Simulation summary

We ran GGA-PBEsol on Cr (elemental chromium) (No. 229) (remark: doubtful) and found that its mean density of states in a window of roughly ±0.2 eV centred on E_F is 0.690 states/eV per atom and its Fermi velocity averaged over the Fermi surface is 5.441 10⁵ m/s.

We ran optB86b-vdW on Sn2Au3Ag3 (No. 187) and found that its mean density of states in a window of roughly ±0.2 eV centred on E_F is 0.268 states/eV per atom.

When Ga4C (P-43m) (at 2 GPa) is calculated with SCAN, the mean density of states in a window of roughly ±0.2 eV centred on E_F is 0.301 states/eV per atom.

When CuAuHf4 (No. 12) is calculated with GGA-PBEsol, the mean density of states in a window of roughly ±0.2 eV centred on E_F is 0.493 states/eV per atom.

When NbCrCN (No. 160) is calculated with GGA-PBEsol, the mean density of states in a window of roughly ±0.2 eV centred on E_F is 0.352 states/eV per atom, the Fermi velocity averaged over the Fermi surface is 3.648 10⁵ m/s, the spin polarisation near the Fermi level is -8.34 % and the maximum spin magnetic moment on a single atom is 1.758 μB.

We ran LDA on NiFe2 (No. 139) and found that its mean density of states in a window of roughly ±0.2 eV centred on E_F is 0.832 states/eV per atom, its Fermi velocity averaged over the Fermi surface is 3.503 10⁵ m/s, its spin polarisation near the Fermi level is -34.65 % and its maximum spin magnetic moment on a single atom is 2.518 μB.

When Zn2SrGe2 (No. 139) (+2% [100] uniaxial strain) is calculated with GGA-PBE, the mean density of states in a window of roughly ±0.2 eV centred on E_F is 0.223 states/eV per atom.

When InGa2PBi2 (No. 119) (+2% uniaxial deformation along [100], cell otherwise fixed) is calculated with LDA, the mean density of states in a window of roughly ±0.2 eV centred on E_F is 0.152 states/eV per atom.

We ran GGA-PBE on Mn2CsB2 (No. 139) and found that its mean density of states in a window of roughly ±0.2 eV centred on E_F is 0.376 states/eV per atom, its spin polarisation near the Fermi level is -16.33 % and its maximum spin magnetic moment on a single atom is 1.920 μB.

When ReMoS2Te2 (No. 156) (biaxial ε_∥ = -3%, (0001) plane) is calculated with PBE+D3(BJ), the mean density of states in a window of roughly ±0.2 eV centred on E_F is 0.368 states/eV per atom and the mean in-plane stress σ_∥ (positive = tensile) is -5.865 GPa.

When ZrN (zirconium(III) nitride) (No. 194) is calculated with GGA-PBEsol, the mean density of states in a window of roughly ±0.2 eV centred on E_F is 0.371 states/eV per atom.

We ran GGA-PBE on MAX-phase niobium gallium carbide and found that its mean density of states in a window of roughly ±0.2 eV centred on E_F is 0.433 states/eV per atom.

We ran GGA-PBEsol on MoTaZrSi6 (No. 3) and found that its mean density of states in a window of roughly ±0.2 eV centred on E_F is 0.303 states/eV per atom.

When PtCo3Si4 (No. 146) is calculated with LDA, the mean density of states in a window of roughly ±0.2 eV centred on E_F is 0.427 states/eV per atom.

We ran GGA-PBE on AlB2-type TaB2 (P6/mmm) (+0.75% biaxial strain in the (0001) plane) and found that its mean density of states in a window of roughly ±0.2 eV centred on E_F is 0.340 states/eV per atom, its Fermi velocity averaged over the Fermi surface is 8.511 10⁵ m/s, its energy relative to the unstrained structure is 1.646 meV per atom and its mean in-plane stress σ_∥ (positive = tensile) is 3.983 GPa.

When Si5C (I-4m2) (+2% uniaxial strain along [001]) is calculated with r²SCAN, the mean density of states in a window of roughly ±0.2 eV centred on E_F is 0.036 states/eV per atom.

When SnIn2Ag4Sb (No. 25) is calculated with LDA, the mean density of states in a window of roughly ±0.2 eV centred on E_F is 0.387 states/eV per atom.

When SnIn2CdO6 (No. 187) is calculated with r²SCAN, the mean density of states in a window of roughly ±0.2 eV centred on E_F is 0.087 states/eV per atom.

When NaCl-type mercury(II) selenide is calculated with MS2, the mean density of states in a window of roughly ±0.2 eV centred on E_F is 0.493 states/eV per atom and the Fermi velocity averaged over the Fermi surface is 6.644 10⁵ m/s.

We ran GGA-PBEsol on γ-Nb4N3 and found that its mean density of states in a window of roughly ±0.2 eV centred on E_F is 0.395 states/eV per atom.

We ran LDA (VWN) on WNb (No. 11) (pressure: 12 GPa) and found that its mean density of states in a window of roughly ±0.2 eV centred on E_F is 0.597 states/eV per atom.

When WZrN2 (No. 166) is calculated with r²SCAN, the mean density of states in a window of roughly ±0.2 eV centred on E_F is 0.444 states/eV per atom and the Fermi velocity averaged over the Fermi surface is 6.208 10⁵ m/s.

We ran GGA-PBEsol on TaNb3CN3 (Pmm2) (-1% uniaxial strain along [001]) and found that its mean density of states in a window of roughly ±0.2 eV centred on E_F is 0.365 states/eV per atom, its energy relative to the unstrained structure is 1.590 meV per atom and its uniaxial stress (tension positive) is -4.861 GPa.

We ran GGA-PBE on Ta2NbN3 (Amm2) (remark: doubtful) and found that its mean density of states in a window of roughly ±0.2 eV centred on E_F is 0.049 states/eV per atom.